Simulation summary

We ran r²SCAN+rVV10 on cubic LiScAuSn [F-43m] (remark: doubtful: it includes the strain energy of another functional's geometry) and found that its formation enthalpy is -0.56 eV per atom.